1. Al3BN4 (P-43m): PBE density 3.269 g cm⁻³, mean nearest-neighbor separation 1.746 Å, length of lattice vector a 4.218 Å, mean nearest-neighbour (NN) distance of boron for a coordination number of 4 1.661 Å, mean nearest-neighbour (NN) distance of aluminum for a coordination number of 4 1.888 Å
2. Ta2NbVO10 (Pm): PBE density 4.634 g cm⁻³, mean nearest-neighbor separation 1.826 Å, length of lattice vector a 5.657 Å, lattice constant b 3.538 Å, c 11.92 Å, lattice parameter β (conventional cell) 91.17 deg
3. SiGe3O8 (P3m1): PBE density 2.551 g cm⁻³, mean nearest-neighbor separation 1.682 Å, length of lattice vector a 5.557 Å, c 9.101 Å, mean nearest-neighbour (NN) distance of silicon for a coordination number of 4 1.628 Å, mean nearest-neighbour (NN) distance of germanium for a coordination number of 4 1.729 Å
4. Lu3ScGa2Al2O12 (R3): PBE density 7.240 g cm⁻³, mean nearest-neighbor separation 1.976 Å, length of lattice vector a 5.284 Å, c 27.18 Å, mean nearest-neighbour (NN) distance of scandium for a coordination number of 6 2.155 Å
5. antiperovskite Sr3PbO (Pm-3m): PBE (remark: doubtful) density 5.747 g cm⁻³
6. CsK3Li2La2Cl12 (P-4m2): PBE density 2.628 g cm⁻³, mean nearest-neighbor separation 2.833 Å, length of lattice vector a 7.562 Å, c 10.69 Å, mean nearest-neighbour (NN) distance of cesium for a coordination number of 12 3.811 Å, mean nearest-neighbour (NN) distance of potassium for a coordination number of 12 3.772 Å
7. ordered Rb0.5Na0.5 (Pm-3m): PBEsol density 1.538 g cm⁻³, mean nearest-neighbor separation 4.237 Å, mean nearest-neighbour (NN) distance of rubidium for a coordination number of 8 4.237 Å, mean nearest-neighbour (NN) distance of sodium for a coordination number of 8 4.237 Å
8. Co2Ni2PtCuAl6 (Pmm2): PBEsol density 7.410 g cm⁻³, mean nearest-neighbor separation 2.483 Å, length of lattice vector a 2.945 Å, lattice constant b 4.081 Å, c 12.23 Å, mean nearest-neighbour (NN) distance of nickel for a coordination number of 8 2.522 Å
9. Ta5NbC2N (P1): PBE density 13.86 g cm⁻³, mean nearest-neighbor separation 2.175 Å, length of lattice vector a 4.945 Å, lattice constant b 5.380 Å, c 5.384 Å, mean nearest-neighbour (NN) distance of nitrogen for a coordination number of 6 2.174 Å
10. ReO3 (R-3m): LDA density 7.374 g cm⁻³ [lab value: ReO3 (cubic, Pm-3m): density = 7.424 g/cm³ (293 K, X-ray density)]
11. ordered In0.5Ga1.5O3 (R3): PBE density 6.462 g cm⁻³, mean nearest-neighbor separation 1.975 Å, length of lattice vector a 5.189 Å, c 13.88 Å, mean nearest-neighbour (NN) distance of gallium for a coordination number of 6 2.040 Å, mean nearest-neighbour (NN) distance of indium for a coordination number of 6 2.199 Å
12. Sr2S3 (I4_1md): r2SCAN density 3.571 g cm⁻³, mean nearest-neighbor separation 2.621 Å, length of lattice vector a 5.755 Å, c 15.24 Å, mean nearest-neighbour (NN) distance of strontium for a coordination number of 5 3.019 Å